DFT results

Formula	Case	Functional	Remark	Result
the reaction AlH(Me-amd)* → AlH* + Me-amd* on Al-terminated Ni2Al3(10-11)	Me-amd: N,N'-dimethylacetamidinate	harmonic transition-state theory on optB88-vdW//rev-vdW-DF2	the same calculation in rev-vdW-DF2 missed its lab check on barriers	log10(k1/s⁻¹), forward step, T = 200 °C 5.5; log10(k1/s⁻¹), forward step, T = 300 °C 7.0; log10(k1/s⁻¹), forward step, T = 400 °C 8.1; log10(k_rev/s⁻¹) at 300 °C, per site at unit coverages 5.4
the reaction CH3C* → CH3* + C* on Al/Cu-terminated θ-CuAl2(101)	-	harmonic transition-state theory on r2SCAN+rVV10//rev-vdW-DF2	the same calculation in rev-vdW-DF2 missed its lab check on barriers	log10(k1/s⁻¹), forward step, T = 200 °C -3.2; log10(k1/s⁻¹), forward step, T = 300 °C -0.3; log10(k1/s⁻¹), forward step, T = 400 °C 1.7
loss of one F atom from adsorbed BH2F to the Rh(100) surface, leaving BH2* and F*	-	harmonic transition-state theory on optB88-vdW//rev-vdW-DF2	the same calculation in rev-vdW-DF2 missed its lab check on barriers; the path may rise further; only an estimate, as no saddle converged; further bonds break past the saddle	log10(k1/s⁻¹), forward step, T = 200 °C 12.3; log10(k1/s⁻¹), forward step, T = 300 °C 12.2; log10(k1/s⁻¹), forward step, T = 400 °C 12.2; log10(k_rev/s⁻¹) at 300 °C, per site at unit coverages 4.3; log10 of the reaction probability per gas-surface collision at 300 °C -0.4
reaction CuI* + H* → Cu* + HI* on Al/Cu-terminated η2-CuAl(001) (axes b < c < a)	-	harmonic transition-state theory on rev-vdW-DF2	this method missed its lab check on barriers; no saddle, and the path may rise further	log10 of the forward rate constant in s⁻¹ at 200 °C, per site at unit coverages -8.7; log10 of the forward rate constant in s⁻¹ at 300 °C, per site at unit coverages -4.9; log10 of the forward rate constant in s⁻¹ at 400 °C, per site at unit coverages -2.3; log10(k_rev/s⁻¹) at 300 °C, per site at unit coverages 12.1
elementary step SiH3Cl* → SiH3* + Cl* on the Si termination of tetragonal MoSi2(112) at 6.5 nm⁻² Br precoverage	in-plane cell area 1.24 nm²	harmonic transition-state theory on RPBE//rev-vdW-DF2	the surface itself rearranges; the layer has a lower arrangement that the search missed; the barrier may be too high, as the path starts above the reactants' lowest state; the layer rearranges into a higher form than its reference, and a lower one may exist; the reactant is unbound in this method, so this means little	log10(k1/s⁻¹), forward step, T = 200 °C -17.2; log10(k1/s⁻¹), forward step, T = 300 °C -12.1; log10(k1/s⁻¹), forward step, T = 400 °C -8.6
dissociation of adsorbed SiI3OCH(CH3)2 into adsorbed CH3CH(CH3)O and SiI3 on Si-terminated C49 TiSi2(021) (lattice parameters a < c < b)	-	harmonic transition-state theory on rev-vdW-DF2	this method missed its lab check on barriers; only an estimate, as no saddle converged; further bonds break past the saddle	log10(k1/s⁻¹), forward step, T = 200 °C 10.2; log10(k1/s⁻¹), forward step, T = 300 °C 10.5; log10(k1/s⁻¹), forward step, T = 400 °C 10.6; log10 of the reaction probability per gas-surface collision at 300 °C -1.0
the reaction Mo(acac)3* → Mo(CH3C(O)CC(CH3)O)(acac)2* + H* on Mo(110) precovered with 9.1 H per nm²	1.75 nm² cell, acac: acetylacetonate	harmonic transition-state theory on RPBE//rev-vdW-DF2	may be too fast, as any rise to the separated fragments isn't counted	log10(k1/s⁻¹), forward step, T = 200 °C 7.7; log10(k1/s⁻¹), forward step, T = 300 °C 8.7; log10(k1/s⁻¹), forward step, T = 400 °C 9.4; log10 of the reactive sticking coefficient at 300 °C, neglecting site blocking by the layer -9.5
the reaction ZrCpCl3* → ZrCl3* + (Cp)* on Si-terminated ZrSi2(021) (axes c < a < b)	-	harmonic transition-state theory on r2SCAN+rVV10//rev-vdW-DF2	the same calculation in rev-vdW-DF2 missed its lab check on barriers	log10(k1/s⁻¹), forward step, T = 200 °C -3.6; log10(k1/s⁻¹), forward step, T = 300 °C -0.6; log10(k1/s⁻¹), forward step, T = 400 °C 1.5; log10(k_rev/s⁻¹) at 300 °C, per site at unit coverages -1.2; log10 of the reaction probability per gas-surface collision at 300 °C -5.9
reaction Si2Cl6* → 2 SiCl3* on Co/Si-terminated CoSi(100) precovered with 6.8 Cl per nm²	in-plane cell area 1.17 nm²	harmonic transition-state theory on RPBE//rev-vdW-DF2	the layer rearranges into a higher form than its reference, and a lower one may exist; only an estimate, as no saddle converged; may be too fast, as any rise to the separated fragments isn't counted; the reactant is unbound in this method, so this means little	log10(k1/s⁻¹), forward step, T = 200 °C -49.8; log10(k1/s⁻¹), forward step, T = 300 °C -39.0; log10(k1/s⁻¹), forward step, T = 400 °C -31.5
the reaction CH2CHCH* → CH2CHC* + H* on Pt(111)	-	harmonic transition-state theory on optB88-vdW//rev-vdW-DF2	the same calculation in rev-vdW-DF2 missed its lab check on barriers	log10(k1/s⁻¹), forward step, T = 200 °C 8.0; log10(k1/s⁻¹), forward step, T = 300 °C 8.9; log10(k1/s⁻¹), forward step, T = 400 °C 9.6; log10(k_rev/s⁻¹) at 300 °C, per site at unit coverages 7.6
the reaction Ir(MeCp)(chd)* → Ir(cyclo[CH2CHCHCHCHCH])(MeCp)* + H* on Ir(111) precovered with 5.6 CO per nm²	1.61 nm² cell, chd: 1,3-cyclohexadiene	harmonic transition-state theory on r2SCAN+rVV10//rev-vdW-DF2	the same calculation in rev-vdW-DF2 missed its lab check on clean surfaces' barriers; includes a transfer of charge that depends on the cell, and is probably overstated; may be too fast, as any rise to the separated fragments isn't counted	log10(k1/s⁻¹), forward step, T = 200 °C 12.7; log10(k1/s⁻¹), forward step, T = 300 °C 12.6; log10(k1/s⁻¹), forward step, T = 400 °C 12.6
MoOCl4* dissociation into MoOCl3* and Cl* on Si-terminated Mo3Si(110) with 14.8 preadsorbed H atoms per nm²	in-plane cell area 1.35 nm²	harmonic transition-state theory on rev-vdW-DF2	this method missed its lab check on clean surfaces' barriers; the layer rearranges into a higher form than its reference, and a lower one may exist; it may split as it lands; the saddle has no imaginary mode on a rigid slab; may be too fast, as any rise to the separated fragments isn't counted	log10(k1/s⁻¹), forward step, T = 200 °C 11.0; log10(k1/s⁻¹), forward step, T = 300 °C 11.3; log10(k1/s⁻¹), forward step, T = 400 °C 11.5
the reaction RuH2(PF3)* → RuH2* + PF3* on Al/Ru-terminated RuAl(110)	-	harmonic transition-state theory on rev-vdW-DF2	this method missed its lab check on barriers; a ligand is bound by another atom than usual; the saddle has no imaginary mode on a rigid slab	log10(k1/s⁻¹), forward step, T = 200 °C 11.9; log10(k1/s⁻¹), forward step, T = 300 °C 12.1; log10(k1/s⁻¹), forward step, T = 400 °C 12.2
the reaction SiClI* → SiI* + Cl* on Sc/Si-terminated ScSi(010) (axes c < a < b)	-	harmonic transition-state theory on rev-vdW-DF2	this method missed its lab check on barriers; the saddle is mainly another motion than the bond's breaking	log10(k1/s⁻¹), forward step, T = 200 °C 12.0; log10(k1/s⁻¹), forward step, T = 300 °C 12.0; log10(k1/s⁻¹), forward step, T = 400 °C 12.1; log10(k_rev/s⁻¹) at 300 °C, per site at unit coverages -2.1
elementary step SiH3N(CH3)2* → SiH2N(CH3)2* + H* on CoSi2(111) (Si termination) with N(CH3)2 pre-adsorbed at 3.6 per nm²	in-plane cell area 1.12 nm²	harmonic transition-state theory on rev-vdW-DF2	this method missed its lab check on clean surfaces' barriers; may be too fast, as any rise to the separated fragments isn't counted	log10(k1/s⁻¹), forward step, T = 200 °C 4.4; log10(k1/s⁻¹), forward step, T = 300 °C 5.6; log10(k1/s⁻¹), forward step, T = 400 °C 6.5; log10 of the reactive sticking coefficient at 300 °C, neglecting site blocking by the layer -7.2
CH3CH2I(ads) → C2H5(ads) + I(ads) on Me-amd-precovered (3.1 nm⁻²) Ru(0001)	1.59 nm² cell, Me-amd: N,N'-dimethylacetamidinate	harmonic transition-state theory on r2SCAN+rVV10//rev-vdW-DF2	the same calculation in rev-vdW-DF2 missed its lab check on clean surfaces' barriers	log10(k1/s⁻¹), forward step, T = 200 °C 9.4; log10(k1/s⁻¹), forward step, T = 300 °C 10.0; log10(k1/s⁻¹), forward step, T = 400 °C 10.3; log10(k_rev/s⁻¹) at 300 °C, per site at unit coverages -0.6